DFT results

Compound, Symmetry, Method, Result
tetragonal GeO2 (germanium(IV) oxide), No. 122, r2SCAN with spin–orbit coupling, spin splitting of the valence band 0.00 meV; spin splitting of the conduction band 0.00 meV
orthorhombic HgSr2F6, No. 71, r2SCAN with spin–orbit coupling, spin splitting of the valence band 0.00 meV; spin-splitting coefficient α_VB 0.00 eV Å; spin splitting of the conduction band 0.00 meV; coefficient α of the linear-in-k spin splitting in the conduction band 0.00 eV Å
orthorhombic Li8As2Se, No. 71, r2SCAN with spin–orbit coupling, spin splitting of the valence band 0.00 meV; spin-splitting coefficient α_VB 0.00 eV Å; spin splitting of the conduction band 0.00 meV; coefficient α of the linear-in-k spin splitting in the conduction band 0.00 eV Å
BiCuPdTe3, P212121, r2SCAN with spin–orbit coupling, spin splitting of the valence band 36 meV; spin splitting of the conduction band 65 meV; coefficient α of the linear-in-k spin splitting in the conduction band 1.3 eV Å
monoclinic SnYCsTe3, No. 11, r2SCAN with spin–orbit coupling, spin splitting of the valence band 0.00 meV; spin-splitting coefficient α_VB 0.00 eV Å; spin splitting of the conduction band 0.00 meV; coefficient α of the linear-in-k spin splitting in the conduction band 0.00 eV Å
orthorhombic MgNaRb2Cl5, No. 36, r2SCAN with spin–orbit coupling, spin splitting of the valence band 0.00 meV; spin splitting of the conduction band 0.00 meV
trigonal Cr2ScRbO8, No. 164, r2SCAN with spin–orbit coupling, spin splitting of the valence band 0.00 meV; spin-splitting coefficient α_VB 0.00 eV Å; spin splitting of the conduction band 0.00 meV; coefficient α of the linear-in-k spin splitting in the conduction band 0.00 eV Å
CsLiSO4, P21/c, r2SCAN with spin–orbit coupling, spin splitting of the valence band 0.00 meV; spin-splitting coefficient α_VB 0.00 eV Å; spin splitting of the conduction band 0.00 meV; coefficient α of the linear-in-k spin splitting in the conduction band 0.00 eV Å
monoclinic AuGeAs, No. 5, r2SCAN with spin–orbit coupling, spin splitting of the valence band 39 meV; spin splitting of the conduction band 79 meV
Cu6Hg3As4S12, R3, r2SCAN with spin–orbit coupling, spin splitting of the valence band 0.00 meV; spin-splitting coefficient α_VB 0.07 eV Å; spin splitting of the conduction band 0.00 meV; coefficient α of the linear-in-k spin splitting in the conduction band 0.06 eV Å
Cs2Rb2P2O7, C2/m, r2SCAN with spin–orbit coupling, spin splitting of the valence band 0.00 meV; spin-splitting coefficient α_VB 0.00 eV Å; spin splitting of the conduction band 0.00 meV; coefficient α of the linear-in-k spin splitting in the conduction band 0.00 eV Å
monoclinic C10H8CdCl4N2, No. 14, r2SCAN with spin–orbit coupling, spin splitting of the valence band 0.00 meV; spin-splitting coefficient α_VB 0.00 eV Å; spin splitting of the conduction band 0.00 meV; coefficient α of the linear-in-k spin splitting in the conduction band 0.00 eV Å
tetragonal TeO2F2, No. 123, r2SCAN with spin–orbit coupling, spin splitting of the valence band 0.00 meV; spin-splitting coefficient α_VB 0.00 eV Å; spin splitting of the conduction band 0.00 meV; coefficient α of the linear-in-k spin splitting in the conduction band 0.00 eV Å
monoclinic TiCuKSe2S, No. 11, r2SCAN with spin–orbit coupling, spin splitting of the valence band 0.00 meV; spin-splitting coefficient α_VB 0.00 eV Å; spin splitting of the conduction band 0.00 meV; coefficient α of the linear-in-k spin splitting in the conduction band 0.00 eV Å
Rb3BrClF, P21/m, r2SCAN with spin–orbit coupling, spin splitting of the valence band 0.00 meV; spin-splitting coefficient α_VB 0.00 eV Å; spin splitting of the conduction band 0.00 meV; coefficient α of the linear-in-k spin splitting in the conduction band 0.00 eV Å
triclinic PaCsH2Br8, No. 2, r2SCAN with spin–orbit coupling, spin splitting of the valence band 0.00 meV; spin-splitting coefficient α_VB 0.00 eV Å; spin splitting of the conduction band 0.00 meV; coefficient α of the linear-in-k spin splitting in the conduction band 0.00 eV Å
monoclinic PaLiRb2Te4, No. 10, r2SCAN with spin–orbit coupling, spin splitting of the valence band 0.00 meV; spin-splitting coefficient α_VB 0.00 eV Å; spin splitting of the conduction band 0.00 meV; coefficient α of the linear-in-k spin splitting in the conduction band 0.00 eV Å
La3AlTe6, Cmc21, r2SCAN with spin–orbit coupling, spin splitting of the valence band 0.00 meV; spin splitting of the conduction band 0.00 meV
half-Heusler CoNbGe, -, r2SCAN with spin–orbit coupling, spin splitting of the valence band 0.00 meV; spin-splitting coefficient α_VB 0.06 eV Å; spin splitting of the conduction band 0.00 meV
monoclinic C7H15BrN2O, No. 4, r2SCAN with spin–orbit coupling, spin splitting of the valence band 2 meV; spin-splitting coefficient α_VB 0.06 eV Å; spin splitting of the conduction band 0.00 meV
hexagonal Ca10V3O24P3F2, No. 174, r2SCAN with spin–orbit coupling, spin splitting of the valence band 0.00 meV; spin splitting of the conduction band 0.00 meV
monoclinic Zn2AgRbCl6, No. 15, r2SCAN with spin–orbit coupling, spin splitting of the valence band 0.00 meV; spin-splitting coefficient α_VB 0.00 eV Å; spin splitting of the conduction band 0.00 meV; coefficient α of the linear-in-k spin splitting in the conduction band 0.00 eV Å
cubic struvite analogue CsMgAsO4·6H2O, -, r2SCAN with spin–orbit coupling, spin splitting of the valence band 0.00 meV; spin splitting of the conduction band 0.00 meV
triclinic P5N5Br10, No. 2, r2SCAN with spin–orbit coupling, spin splitting of the valence band 0.00 meV; spin-splitting coefficient α_VB 0.00 eV Å; spin splitting of the conduction band 0.00 meV; coefficient α of the linear-in-k spin splitting in the conduction band 0.00 eV Å
apatite-type strontium chlorovanadate, -, r2SCAN with spin–orbit coupling, spin splitting of the valence band 0.00 meV; spin-splitting coefficient α_VB 0.00 eV Å; spin splitting of the conduction band 0.00 meV; coefficient α of the linear-in-k spin splitting in the conduction band 0.00 eV Å
orthorhombic TaSbO4, No. 52, r2SCAN with spin–orbit coupling, spin splitting of the valence band 0.00 meV; spin-splitting coefficient α_VB 0.00 eV Å; spin splitting of the conduction band 0.00 meV; coefficient α of the linear-in-k spin splitting in the conduction band 0.00 eV Å
monoclinic H3O7UV, No. 14, r2SCAN with spin–orbit coupling, spin splitting of the valence band 0.00 meV; spin-splitting coefficient α_VB 0.00 eV Å; spin splitting of the conduction band 0.00 meV; coefficient α of the linear-in-k spin splitting in the conduction band 0.00 eV Å
monoclinic C7H6ClNO3S, No. 14, r2SCAN with spin–orbit coupling, spin splitting of the valence band 0.00 meV; spin-splitting coefficient α_VB 0.00 eV Å; spin splitting of the conduction band 0.00 meV; coefficient α of the linear-in-k spin splitting in the conduction band 0.00 eV Å
perovskite SrHfS3, Pnma, r2SCAN with spin–orbit coupling, spin splitting of the valence band 0.00 meV; spin-splitting coefficient α_VB 0.00 eV Å; spin splitting of the conduction band 0.00 meV; coefficient α of the linear-in-k spin splitting in the conduction band 0.00 eV Å
orthorhombic NOF (nitrosyl fluoride), No. 19, r2SCAN with spin–orbit coupling, spin splitting of the valence band 0.00 meV; spin splitting of the conduction band 0.00 meV
orthorhombic Li4I2BrCl, No. 31, r2SCAN with spin–orbit coupling, spin splitting of the valence band 0.00 meV; spin splitting of the conduction band 0.00 meV
Ca5CdO6, C2/m, r2SCAN with spin–orbit coupling, spin splitting of the valence band 0.00 meV; spin-splitting coefficient α_VB 0.00 eV Å; spin splitting of the conduction band 0.00 meV; coefficient α of the linear-in-k spin splitting in the conduction band 0.00 eV Å